Formula	Symmetry	System	Functional	Remark	Result
Pb4Sn3S6Se	Cm, #8	Au(Pb) (site 1 of 4), 1 of 12 replaced	DFT-HSE06	doubtful	substitution energy E_sub 1.74 eV
CaCo4As2	P4_2/mnm, #136	(001) face, 9.0 Å thin film	DFT-r2SCAN	-	surface formation energy 1.49 J/m²
Ag3SiTe4	I-42m, #121	-	vdW-DF2	-	electronic density of states near the Fermi level (within about 0.4 eV) 0.506 states/eV per atom
ScAl2In3N6	P31m, #157	-	PET-MAD-S 1.6 (machine-learned potential)	-	E_form -0.86 eV atom⁻¹
LaY2ScO6	Cm, #8	(010) face, 5.6 Å thin film	DFT-r2SCAN	-	surface formation energy 1.30 J/m²
Mn3Fe3Co2Ni4	P4mm, #99	-	DFT-PBEsol	-	E_form -0.01 eV atom⁻¹
KScSeTe	R3m, #160	(11-20) face, 4.1 Å thin film	DFT-HSE06	-	calculated E_gap 2.98 eV
HfPd2Ag	P4/mmm, #123	Sc(Hf), 1 of 8 replaced	DFT-r2SCAN	-	cell length a 3.406 Å; lattice parameter c 5.810 Å; ⟨d_NN⟩ (dopant site, 10-fold coordination) 2.841 Å; change in cell volume per atom -0.063 %
La8PtAs3Te4	R-3m, #166	-	optB88-vdW	-	electronic density of states near the Fermi level (within about 0.4 eV) 0.580 states/eV per atom
Cs4IrS4	C2/m, #12	-	DFT-r2SCAN	not the ground state	volume per atom 36.0 Å3/atom
NiPtBi2	P-3m1	(11-20) surface, 10.7 Å film	DFT-HSE06	doubtful: it includes the strain energy of another functional's geometry	surface formation energy 0.73 J/m²
ZnIn2SiO6	R-3, #148	-	GW (G0W0@HSE06)	-	calculated largest E_g near the Fermi energy 3.876 eV; calculated electronic gap between occupied and empty levels 3.876 eV
CaMgP	I4/mmm, #139	(100) face, 6.1 Å thin film	DFT-PBEsol	-	calculated E_gap 0.00 eV
Mg2CdZn2S5	I-4m2	(100) surface, 7.8 Å film	DFT-PBEsol	-	surface formation energy 0.53 J/m²
MgPb3S3Se	R3m, #160	Mg(Pb)× (site 1 of 3), relative to the pure elements, supercell of 32 atoms	DFT-r2SCAN	-	E_f -1.50 eV
YPdAs	Pnma, #62	(100) face, 13.9 Å thin film	rev-vdW-DF2	-	WF 2.72 eV